First-principles data

a-SiO2 slab with 4.1 surface OH per nm², reaction O-H* + Hf(NEtMe)4 → O-Hf(NEtMe)3* + HNEtMe (Hf(NEtMe)4 = tetrakis(ethylmethylamido)hafnium) at a full inhibitor layer of trimethoxy(propyl)silane (bound by Si(nPr)(OMe)3 + H* → SiC5H13O2* + CH4O; 2.8 per nm²), less one molecule per cell,, 1.45 nm² supercell by rev-vdW-DF2//r2SCAN+rVV10 (remark: not checked against measurements; crowded by its periodic images; from a constrained structure, not a true saddle; one patch of a glass that a learned potential made; the slab has a lower form) → activation barrier (from the adsorbed state) 0.21 eV
H-terminated Si(110) (one H per surface Si atom), etch step (*Si)(*SiH)2SiH + H2O(g) + H2O(g) → (*Si)(*SiH)SiH(OH) + *SiH2 + H2O(g) (H2O breaking the Si-Si chain bond, with a second H2O as the proton's relay), 1.25 nm² surface cell by rev-vdW-DF2//r2SCAN+rVV10 (remark: r2SCAN+rVV10 missed its lab check on barriers; a lower path may exist) → activation barrier (from the adsorbed state) 1.87 eV, transition-state energy (relative to the separated reactants) 1.38 eV, reverse barrier (from the adsorbed products) 1.44 eV
Si0.5Ge0.5(100)-(2×1), with one H on each dimer atom, etch step (*Ge)2Si(OH)2 + H2O(g) + H2O(g) → (*Ge)Si(OH)3 + *GeH + H2O(g) (H2O breaking the Si-Ge back bond, with a second H2O as the proton's relay; once the site has reacted with 1 H2O), at the Si that starts bonded to O at 1.64, O at 1.65, Ge at 2.38 and Ge at 2.39 Å, whose 2.38 Å bond breaks, 1.22 nm² cell by r2SCAN+rVV10 (remark: this method missed its lab check on barriers; a higher saddle may lie on the way; one random arrangement of the alloy; the saddle covers only part of the step) → activation barrier (from the adsorbed state) 1.21 eV, transition-state energy (relative to the separated reactants) 0.12 eV, reverse barrier (from the adsorbed products) 1.19 eV
Si3N4 (amorphous, surface F: 4.3 nm⁻², surface NH: 4.3 nm⁻²), etch step (*N)2SiF2 + HF(g) + HF(g) → (*N)SiF3 + *NH + HF(g) (HF breaking the Si-N back bond, with a second HF as the proton's relay; once the site has reacted with 1 HF), Si site with initial bond lengths Si-F 1.58, 1.58 Å and Si-N 1.72, 1.74 Å, breaking the 1.72 Å bond, 1.16 nm² cell by r2SCAN+rVV10 (remark: this method missed its lab check on barriers; its edge-sharing tetrahedra may be unusually reactive; one patch of a glass that a learned potential made; one site of one small amorphous model; the saddle covers only part of the step; the surface is metastable, as it has a lower form) → activation barrier (from the adsorbed state) 0.76 eV, transition-state energy (relative to the separated reactants) -0.27 eV, reverse barrier (from the adsorbed products) 1.60 eV
clean (110) surface of molybdenum, reaction RuO4 → Ru* + O* + O* + O* + O*, 1.12 nm² supercell by r2SCAN+rVV10 (remark: this method missed its lab check on barriers) → activation barrier (from the adsorbed state) 2.84 eV, transition-state energy (relative to the separated reactants) -6.07 eV
hydroxylated monoclinic HfO2(001) surface bearing 7.6 bridging OH/nm², etch step *Hf + *OH + HF(g) → *Hf-F + H2O(g) (HF turning OH into H2O), 1.06 nm² surface cell by HSE06-D3(BJ)//r2SCAN+rVV10 (remark: not checked against measurements; the barrier may be largely the molecule's release from another site) → activation barrier (from the adsorbed state) 0.28 eV, transition-state energy (relative to the separated reactants) -0.35 eV, reverse barrier (from the adsorbed products) 0.43 eV